Calculated properties

According to DFT-HSE06, Al4CuNi2Pt (space group P4mm, tetragonal) has a density of states within about 0.2 eV of the Fermi level of 0.247 states/eV per atom. According to DFT-r2SCAN, the (100) facet of HfNiPd (space group I4mm, tetragonal) (film thickness 8.2 Å) has a density of states within about 0.2 eV of the Fermi level of 0.533 states/eV per atom. According to HSE12s, the (11-20) surface of Mg4Ag3Ge (space group R-3m) (11.6 Å film) has a density of states within about 0.2 eV of the Fermi level of 0.310 states/eV per atom. According to MVS, the (101) facet of Hf4PSi (space group P4/mcc, tetragonal) (film thickness 10.1 Å) has a density of states within about 0.2 eV of the Fermi level of 0.478 states/eV per atom. According to DFT-HSE06, the (100) facet of La5NiTe2 (space group Pbam, orthorhombic) (film thickness 4.0 Å) has a density of states within about 0.2 eV of the Fermi level of 1.173 states/eV per atom. At the DFT-r2SCAN level, the (10-10) facet of Co2Fe3Pt (space group P-3m1, trigonal) (film thickness 10.5 Å) shows a density of states within about 0.2 eV of the Fermi level of 0.652 states/eV per atom and a spin polarisation near the Fermi level of -51.96 %. At the DFT-PBEsol level, the (11-20) facet of HfN3NbTi (space group P3m1, trigonal) (film thickness 4.6 Å) shows a density of states within about 0.2 eV of the Fermi level of 0.598 states/eV per atom. According to vdW-DF3-opt1, CsPdTe (space group C2/m, monoclinic) has a density of states within about 0.2 eV of the Fermi level of 0.363 states/eV per atom. At the PBEsol+D3 level, the (311) facet of purple gold (AuAl2) (film thickness 16.3 Å) shows a density of states within about 0.2 eV of the Fermi level of 0.395 states/eV per atom. According to vdW-DF3-opt2, the (11-20) surface of TaW3N4 (space group P-6m2) (7.2 Å film) has a density of states within about 0.2 eV of the Fermi level of 0.489 states/eV per atom. At the optPBE-vdW level, the (110) facet of AuLa5 (space group P4/mmm, tetragonal) (film thickness 10.5 Å) shows a density of states within about 0.2 eV of the Fermi level of 1.539 states/eV per atom. At the DFT-HSE06 level, the (11-20) facet of Cu3Sr (space group R-3m, rhombohedral) (film thickness 4.2 Å) shows a density of states within about 0.2 eV of the Fermi level of 0.275 states/eV per atom. At the DFT (LDA) level, the (010) surface of Y5S6 (space group C2/m) (11.5 Å film) (remark: doubtful: the average over energy may be far from the value at the Fermi level itself, and can even change the other way) shows a density of states within about 0.2 eV of the Fermi level of 0.494 states/eV per atom. At the DFT-HSE06 level, the (010) surface of Y2IrSi (space group Amm2) (8.3 Å film) shows a density of states within about 0.2 eV of the Fermi level of 0.538 states/eV per atom. According to DFT-PBEsol, the (110) facet of IrO4Ti (space group I4_1md, tetragonal) (film thickness 6.9 Å) has a density of states within about 0.2 eV of the Fermi level of 0.677 states/eV per atom. At the DFT-r2SCAN level, the (010) facet of GeNiPd5Si2 (space group Amm2, orthorhombic) (film thickness 5.6 Å) shows a density of states within about 0.2 eV of the Fermi level of 0.314 states/eV per atom. At the r²SCAN+SOC level, the (110) surface of Sc2HfIn (space group P4/mmm) (9.2 Å film) shows a density of states within about 0.2 eV of the Fermi level of 1.000 states/eV per atom. According to MVS, Si2CGe (space group C2/m) has a density of states within about 0.2 eV of the Fermi level of 0.086 states/eV per atom. At the DFT-PBEsol level, Ni2ScZr2 (space group P4/mbm, tetragonal) shows a density of states within about 0.2 eV of the Fermi level of 0.976 states/eV per atom. At the DFT-HSE06 level, the (11-20) facet of HfNbTa (space group P3m1, trigonal) (film thickness 9.4 Å) shows a density of states within about 0.2 eV of the Fermi level of 0.957 states/eV per atom. At the HSE12s level, the (110) facet of Cu5Mo (space group P4/mmm, tetragonal) (film thickness 5.4 Å) (remark: doubtful) shows a density of states within about 0.2 eV of the Fermi level of 0.489 states/eV per atom. At the DFT-HSE06 level, B2 VRu (space group Pm-3m) shows a density of states within about 0.2 eV of the Fermi level of 1.222 states/eV per atom and a mean Fermi velocity of 3.908 10⁵ m/s. According to DFT-PBEsol, the (11-20) facet of GaGeMg4Pt2 (space group P-6m2, hexagonal) (film thickness 4.4 Å) has a density of states within about 0.2 eV of the Fermi level of 0.612 states/eV per atom. At the DFT-PBEsol level, a (100) surface slab of ordered Hf0.5Ti0.5C (parent-cubic {110} orientation, thickness of about 10 Å, with replacement of the outermost titanium by niobium) shows a density of states within about 0.2 eV of the Fermi level of 0.404 states/eV per atom.